- amorphous InGaZnO4 with a low mass density of 5.24 g cm⁻³, O atom (neighbours Zn at 2.00 Å (which has 4 O), In at 2.05 Å (5 O), In at 2.14 Å (5 O), Zn at 2.18 Å (4 O)), pristine structure from quench run 8: LAK ΔSCF on r2SCAN geometries (remark: not checked against measurements; a learned potential made the glass) core-level O 1s binding-energy shift (relative to its element's mean in the defect-free film) -0.15 eV
- Ir (fcc) sigma-9 (221)[1-10] symmetric tilt boundary containing Cu, substitutional at an Ir site 0.6 Å from the GB plane, one solute per 0.89 nm²: DFT (r2SCAN) (remark: this method missed its lab check) segregation energy from a substitutional site in bulk Ir (negative if bound) 0.06 eV
- reaction Mo((CH3)3CN)2(N(CH3)2)2(NH2)* → Mo((CH3)3CN)2(N(CH3)2)2* + NH2* on Mo/N-terminated β-Mo2N(001): RPBE//rev-vdW-DF2 activation barrier from the adsorbed reactant 0.31 eV
- clean GaAs(110), reaction AsH3(g) → AsH2* + H* (dissociative adsorption; AsH2 goes to the Ga atom and H to the As atom) at two bonded surface atoms (bare Ga and bare As), 1.35 nm² cell: transition-state theory on HSE06-D3(BJ)//r2SCAN+rVV10 (remark: r2SCAN+rVV10 missed its lab check on barriers) log10 of the rate of crossing the barrier in s⁻¹ (from the gas at 1 Torr, per free site, 400 °C) -0.6, log10 of the rate of crossing the barrier in s⁻¹ (from the gas at 1 Torr, per free site, 550 °C) 0.0, log10 of the rate of crossing the barrier in s⁻¹ (from the gas at 1 Torr, per free site, 700 °C) 0.5, log10 of the rate constant of crossing the barrier in s⁻¹ (from the adsorbed state, 400 °C) 3.7, log10 of the rate constant of crossing the barrier in s⁻¹ (from the adsorbed state, 550 °C) 5.3, log10 of the rate constant of crossing the barrier in s⁻¹ (from the adsorbed state, 700 °C) 6.4
- wurtzite AlN (0001) slab model (space group P63mc, 7 cation layers, no substrate), no adsorbates: r2SCAN+rVV10 (remark: not checked against measurements; it may have no barrier to the lower form; only metastable) spacing between cation layers 1 and 2 (counted from the polarization's positive face) 2.495 Å, spacing between cation layers 2 and 3 (counted from the polarization's positive face) 2.450 Å, spacing between cation layers 3 and 4 (counted from the polarization's positive face) 2.448 Å, spacing between cation layers 4 and 5 (counted from the polarization's positive face) 2.448 Å, spacing between cation layers 5 and 6 (counted from the polarization's positive face) 2.453 Å, spacing between cation layers 6 and 7 (counted from the polarization's positive face) 2.447 Å
- Pd2Si (P-62m), H trapped at a vacancy of Si, the lowest of the inequivalent Si sites, H next to 3 Pd, including the vacancy's formation, H taken from H2 gas, removed Si referred to the pure element: r2SCAN+rVV10 on rescaled r2SCAN geometries (remark: not checked against measurements) solution energy (without zero-point energy) 2.40 eV, solution energy (with zero-point energy from r2SCAN) 2.42 eV
- tetragonal (P42/nmc) ZrO2 with Y on 12.5% of the cation sites and compensating vacancies on 3.12% of the O sites, with the dopants filling adjacent cation planes in turn, normal to the polar phase's c axis, stress-free, Zr28Y4O62 cell: hybrid DFT (HSE06) (remark: not checked against measurements; the tetragonal cell is distorted, and is tetragonal only on average) shortest edge of the pseudocubic cell 5.123 Å, middle edge of the pseudocubic cell 5.135 Å, longest edge of the pseudocubic cell 5.160 Å
- Si(100)-(2×1) with H-Si-Si-H surface dimers, reaction Si-H* + Hf(OMe)4 → Si-Hf(OMe)3* + MeOH (ligand exchange on a hydrogen-ended surface), in-plane supercell area 1.18 nm²: transition-state theory on r2SCAN+rVV10 (remark: not checked against measurements; the products lie above the transition state) log10 of the rate constant of crossing the barrier in s⁻¹ (from the adsorbed state, 100 °C) -1.5, log10 of the rate constant of crossing the barrier in s⁻¹ (from the adsorbed state, 200 °C) 1.5, log10 of the rate constant of crossing the barrier in s⁻¹ (from the adsorbed state, 300 °C) 3.5, log10 of the rate constant of crossing the barrier in s⁻¹ (from the adsorbed state, 400 °C) 4.9
- gaseous SiMe2(NHMe), name: dimethyl(methylamido)silicon: binary-encounter-Bethe (BEB) theory on Hartree-Fock orbitals with an ωB97M-V threshold (remark: not checked against measurements) peak total electron-impact ionization cross section 14.6 Å², electron energy at the peak of the ionization cross section 70 eV
- reaction Al(CH3CH(CH2)CH3)3* + Co(tmeda)Cl2* → Al(CH3CH(CH2)CH3)3Cl* + Co(tmeda)Cl* on Al/Co-terminated CoAl(110), tmeda: tetramethylethylenediamine: optB88-vdW//rev-vdW-DF2 (remark: the same calculation in rev-vdW-DF2 missed its lab check; only an estimate, as no saddle converged; the top lies below the separated reactants or products) activation barrier from the separately adsorbed reactants -0.02 eV
- O vacancy with added F near the interface of Al2O3 on GaN(0001), amorphous Al2O3 on GaN(0001) (Ga face), interface no. 1, 0.8 Å from the interface into the Al2O3: DFT (r2SCAN) (remark: one site in one model; a lower structure may be missing; not checked against measurements) passivation reaction energy (negative if exothermic) exchanging atoms with F2 molecules (Fermi level at mid-gap of GaN) -5.46 eV, passivation reaction energy (negative if exothermic) from HF, releasing 1/2 H2 (Fermi level at mid-gap of GaN) -2.64 eV
- amorphous In-Zn oxide (In:Zn = 1:5), O atom (bonded to 4 Zn; 3.79 Å from the defect) at interstitial H (charge +1; as a hydroxyl; nearest metals Zn at 2.5 Å, Zn at 2.5 Å, Zn at 2.5 Å, Zn at 2.6 Å and Zn at 2.7 Å): DFT (r2SCAN) (remark: such values missed their lab check; a learned potential made the glass) quadrupole coupling C_Q of ¹⁷O 2.17 MHz, field-gradient asymmetry η 0.70
- short-circuited TiN(111)/Pca2_1-Hf0.5Zr0.5O2(001)/TiN(111) heterostructure with each electrode terminated by its Ti plane, 8 cation planes thick, ordered alloy, rock-salt TiN strained to fit the film, abrupt single-domain model, polarization counted from cubic fluorite, with Ti in place of all the outermost cations at its top interface, polarized toward the top interface: PBEsol on r2SCAN+rVV10 geometries (remark: the same calculation in HSE06 missed its lab check; sensitive to spin; the film became distorted at an interface) electron barrier (interface that the polarization points away from) 0.76 eV, electron barrier (interface that the polarization points toward) 0.58 eV, hole barrier (interface that the polarization points away from) 3.28 eV, hole barrier (interface that the polarization points toward) 3.45 eV
- gaseous RuCl3(NH2), name: amidotrichlororuthenium: binary-encounter-Bethe (BEB) theory on Hartree-Fock orbitals with an ωB97M-V threshold (remark: not checked against measurements; Hartree-Fock's electronic state may differ from DFT's) total electron-impact ionization cross section at 10 eV 0.102 Å², total electron-impact ionization cross section at 12 eV 0.421 Å², total electron-impact ionization cross section at 15 eV 2.05 Å², total electron-impact ionization cross section at 20 eV 5.70 Å², total electron-impact ionization cross section at 30 eV 10.7 Å², total electron-impact ionization cross section at 50 eV 15.0 Å²
- gaseous Mo(CO)(N2)⁺, sextet, cation of: carbonyl(dinitrogen)molybdenum: r2SCAN-D4//ωB97X-D3(BJ) electronic energy of the quartet relative to the sextet 0.52 eV
- MgO in the rock-salt structure with Be occupying 4 of the 16 Mg sites in the cell, one special quasirandom structure, (001) epitaxial film, biaxial misfit strain -1%, P1: r2SCAN+rVV10 (remark: not checked against measurements) share of O in the valence band edge 0.97, share of O in the conduction band edge 0.50, share of Mg in the conduction band edge 0.33, share of Be in the conduction band edge 0.17